1. MgBe2Ta6O11 in P-3m1, temperature: 300: Boltzmann equation in PET-MAD, on a structure that the potential relaxed and DFT didn't lowest directional lattice thermal conductivity at 300 K from the Boltzmann transport equation with a machine-learning interatomic potential 10.03 W/mK, lattice thermal conductivity anisotropy ratio κ_max/κ_min at 300 K (BTE, machine-learned potential) 1.04, orientation-averaged phonon thermal conductivity at 300 K excluding phonon-isotope scattering (BTE with MLIP force constants) 10.29 W/mK, mean ratio of phonon linewidth to phonon frequency at 300 K from the Boltzmann equation with MLIP force constants 1.02 %, fractional contribution of the wave-like channel to κph at T = 300 K from the BTE using a machine-learning potential (MLP) 1.82 %, relative contribution of four-phonon processes to the scattering of heat-carrying modes at 300 K, from the Boltzmann transport equation with a machine-learned potential 2.8 %